Computed values

At the LAK on r2SCAN geometries level, a Zn atom (bonded to 4 O; 3.47 Å from the defect) at an O vacancy holding one H (charge +1; as H on metal; the missing O was bonded to 3 Ga and 1 Zn; nearest metals Ga at 2.1 Å, Zn at 2.2 Å, Ga at 2.4 Å, Ga at 2.5 Å and Ga at 3.1 Å) in reduced-density amorphous InGaZnO4 (ρ = 5.53 g cm⁻³) (remark: such values missed their lab check; a learned potential made the glass; the structure isn't a minimum in HSE06; the sign means little, as η is near 1) shows a ⁶⁷Zn quadrupolar coupling constant C_Q of -18.9 MHz.

According to LAK on r2SCAN geometries, a Zn atom (bonded to 4 O; 3.61 Å from the defect) at interstitial H (charge -1; as a hydroxyl; nearest metals Ga at 2.5 Å, Zn at 2.6 Å, Zn at 2.6 Å, In at 2.6 Å and Zn at 2.7 Å) in a-InGaZnO (In:Ga:Zn = 1:1:4) (remark: such values missed their lab check; a learned potential made the glass; it may ionize in a larger cell; metals trap two of the electrons, and in HSE06 such forms are almost never as stable as charge +1) has a ⁶⁷Zn quadrupolar coupling constant C_Q of 11.2 MHz.

According to r2SCAN, a Zn atom (bonded to 4 O; 2.35 Å from the defect) at interstitial H (charge -1; as a hydroxyl; nearest metals Zn at 2.3 Å, Zn at 2.3 Å, Zn at 2.4 Å, Zn at 2.5 Å and Zn at 2.7 Å) in non-crystalline In-Zn oxide of metal composition In:Zn = 1:3 (remark: such values missed their lab check; a learned potential made the glass; it may ionize in a larger cell; metals trap two of the electrons, and in HSE06 such forms are almost never as stable as charge +1; includes a lasting rearrangement of the glass; the sign means little, as η is near 1) has a ⁶⁷Zn quadrupolar coupling constant C_Q of -15.9 MHz and an asymmetry parameter of the nuclear quadrupole interaction of 0.93.

According to HSE06 on r2SCAN geometries, a Zn atom (bonded to 4 O at 1.92 to 2.32 Å) in non-crystalline Ga-Zn oxide of metal composition Ga:Zn = 1:1 (pristine structure from quench run 2) (remark: such values missed their lab check; a learned potential made the glass) has a ⁶⁷Zn quadrupolar coupling constant C_Q of 38.2 MHz.

At the HSE06 on r2SCAN geometries level, a Zn atom (bonded to 4 O; 3.55 Å from the defect) at an O vacancy (charge 0; the missing O was bonded to 2 In and 2 Zn; nearest metals Zn at 1.7 Å, In at 1.8 Å, In at 2.1 Å, Zn at 2.9 Å and Zn at 3.5 Å) in non-crystalline In-Zn oxide of metal composition In:Zn = 1:2 (remark: such values missed their lab check; a learned potential made the glass; it may ionize in a larger cell) shows a ⁶⁷Zn quadrupolar coupling constant C_Q of 27.7 MHz.

At the HSE06 on r2SCAN geometries level, a Zn atom (bonded to 4 O; 3.61 Å from the defect) at an O vacancy holding one H (charge -1; as H on metal; the missing O was bonded to 3 In; nearest metals In at 2.1 Å, In at 2.1 Å, In at 2.2 Å, Ga at 3.3 Å and In at 3.3 Å) in a-InGaZnO (In:Ga:Zn = 2:1:2) (remark: such values missed their lab check; a learned potential made the glass; metals trap two of the electrons, and in HSE06 such forms are almost never as stable as charge +1; the sign means little, as η is near 1) shows a ⁶⁷Zn quadrupolar coupling constant C_Q of 25.4 MHz.

At the LAK on r2SCAN geometries level, a Zn atom (neighbours O at 1.97, 2.04 and 2.12 Å; H at 1.58 Å; nearest metal Zn at 2.78 Å; 1.58 Å from the defect) at an O vacancy holding two H (charge 0; as two H on metals; the missing O was bonded to 1 Ga and 3 Zn; nearest metals Ga at 1.9 Å, Zn at 2.0 Å, Zn at 2.0 Å, Zn at 2.3 Å and Ga at 3.4 Å) in amorphous In-Ga-Zn oxide (In:Ga:Zn = 1:3:6) (remark: such values missed their lab check; a learned potential made the glass; the sign means little, as η is near 1) shows a ⁶⁷Zn quadrupolar coupling constant C_Q of 35.1 MHz and an asymmetry parameter of the nuclear quadrupole interaction of 0.88.